| Formula | Symmetry | System | Functional | Remark | Result | experiment |
|---|---|---|---|---|---|---|
| LaCaNaF$_6$ | P3 | V$_{\mathrm{F}}$ (q = 0) (next to 2 Ca, 8 F, 1 La and 1 Na), 27-atom simulation cell | PBEsol | - | net μ$_{spin}$ per cell 1 μB; largest on-site spin moment 0.092 μB | - |
| In2Ga2Al3Sb7 | Imm2 | Cd substituting for Al (site 1 of 2), 1 in 6 | r2SCAN | - | energy of substitution 0.75 eV | - |
| AlNi$_3$ | P6$_3$/mmc | (0001) surface, 8.1 Å thick film | LDA | - | γ$_{surf}$ 2.41 J m⁻² | - |
| AlCoIrMg | F-43m | Zn$_{\mathrm{Co}}$, site fraction 1/8 | HSE06 | doubtful | energy of substitution -3.15 eV | - |
| InAg$_2$Mg | Fm-3m | (110) surface, 4.7 Å thick film | PBEsol | - | calculated band-gap energy 0.00 eV | - |
| TaIr5 | Cmmm | neutral Ir-on-Ta antisite, 36-atom cell, Ta-rich | PBEsol | - | defect formation enthalpy ΔH$_f$ 3.46 eV | - |
| SrCuO2 | Cmcm | Ag substituting for Sr, 1 in 8 | HSE06 | - | energy of substitution 5.61 eV | - |
| Y3AlSe2 | - | (001) film, about 13 Å thick (on the ordered crystal's own axes), with Sc for the outermost Y | r2SCAN | - | work function φ 3.20 eV | - |
| Co$_2$SrN$_2$ | I4/mcm | (100) surface, 6.0 Å thick film | HISS | doubtful: it includes the strain energy of another functional's geometry | γ$_{surf}$ 1.27 J m⁻² | - |
| Au$_2$V$_3$ | I4/mmm | neutral vanadium-on-Au antisite defect, 25-atom host supercell, Au-rich regime | vdW-DF-C09 | doubtful: it includes the strain energy of another functional's geometry | defect formation enthalpy ΔH$_f$ 1.06 eV | - |
| Ga$_2$InPtLa | P4/nmm | - | PBEsol | - | bulk modulus K 92 GPa | - |
| Mg$_2$GeSi$_2$O$_8$ | C2/m | Ge$_{\mathrm{Si}}$ (q = 0), 26-atom cell, chemical potentials of the pure elements | TPSS | doubtful: it includes the strain energy of another functional's geometry | defect formation enthalpy ΔH$_f$ 3.26 eV | - |
| V$_3$NbTe$_8$ | R-3m | ultrathin sheet, 1-layer | r2SCAN+rVV10 | - | DOS near E$_F$ (about ±0.2 eV) 0.600 states/eV per atom; spin polarization P close to the Fermi level 44.18 %; largest on-site spin moment 1.685 μB | - |
| In$_2$Sc$_4$O | I4/mmm | Sc$_{\mathrm{In}}$ (q = 0), 35-atom simulation cell | r2SCAN+D3(BJ) | - | DOS near E$_F$ (about ±0.4 eV) 0.613 states/eV per atom | - |
| ZnPdLa$_4$ | P4/mcc | In$_{\mathrm{Pd}}$, site fraction 1/4 | PBEsol | - | DOS near E$_F$ (about ±0.4 eV) 1.342 states/eV per atom | - |
| W2Fe3P | P63/mmc | S substituting for P, 1 in 6 | HSE06 | - | net μ$_{spin}$ per cell 47.45 μB; largest on-site spin moment 2.756 μB | - |
| AlCu$_2$Mn Heusler alloy | - | - | HSE06 | - | magnetic moment per atom 0.99 μ_B/atom | saturation moment per atom 1 μB (Heusler) |
| Sn$_2$BaTe$_3$ | P-3m1 | - | r2SCAN | - | hole eff. mass (directional harmonic avg.) 0.166 m0 | - |
| BiTaTi$_2$ | P4/mmm | - | SCAN+rVV10 | doubtful: it includes the strain energy of another functional's geometry | ΔE$_f$ -0.18 eV/atom | - |
| VHfF$_6$ | Fm-3m | Nb$_{\mathrm{V}}$, site fraction 1/4 | LDA | doubtful: it includes the strain energy of another functional's geometry | energy of substitution 2.01 eV | - |
| Au$_2$BaO$_2$ | Fddd | La$_{\mathrm{Ba}}$, site fraction 1/6 | PBEsol | - | energy of substitution 0.19 eV | - |
| RaF2 | Fm-3m | (110) surface, 9.0 Å film | HSE06 | - | calculated band-gap energy 6.89 eV | - |
| NbRuGe | P-6m2 | neutral Ru vacancy, 36-atom cell, from the pure elements | vdW-DF-cx | doubtful: it includes the strain energy of another functional's geometry | defect formation enthalpy ΔH$_f$ 2.29 eV | - |
| Al$_2$Ga$_3$Y | P-3m1 | (11-20) surface, 4.5 Å thick film | PBEsol | - | calculated band-gap energy 0.00 eV | - |
| In$_2$Au$_4$MgCa | R-3m | - | PET-OMat-S (machine-learned potential) | - | VRH shear modulus G 16.38 GPa; VRH Young's modulus 45.10 GPa; stiffness matrix element C11 114.4 GPa; stiffness matrix element C12 59.80 GPa; stiffness matrix element C13 50.32 GPa; stiffness matrix element C33 55.64 GPa | - |
| Ag2In3Sn2 | C2/m | (100) surface, 8.3 Å film | r2SCAN | doubtful: the cells may differ in a second way, such as a distortion that only some of them made, so their differences needn't come from the stated change | γ$_{surf}$ 0.40 J m⁻² | - |
| Y2C | - | (001) film, about 8 Å thick, with Sc for the outermost Y | MS0 | - | work function φ 2.84 eV | - |
| Al$_2$AuTi$_3$ | Cmmm | - | PBEsol | - | DOS near E$_F$ (about ±0.2 eV) 1.010 states/eV per atom | - |
| ZrTiGe2O8 | Cm | neutral O vacancy (site 7 of 8), 36-atom cell | DD-RSH-CAM | - | calculated widest band gap in the vicinity of the Fermi level 4.374 eV; calculated HOMO-LUMO gap 4.374 eV | - |
| InZn$_2$Au$_2$ | I4/mmm | (100) surface, 9.2 Å thick film | HSE06 | - | DOS near E$_F$ (about ±0.2 eV) 0.281 states/eV per atom | - |
| Pd$_6$Se$_7$Cl | Pm | pair in the far arrangement | r2SCAN | - | DOS near E$_F$ (about ±0.4 eV) 0.534 states/eV per atom; E(pair) − E(isolated defects) -0.050 eV | - |
| MgBe2P2 | P-3m1 | (11-20) surface, 12.7 Å film | SOGGA | - | E$_{vac}$ − E$_{VBM}$ 4.60 eV | - |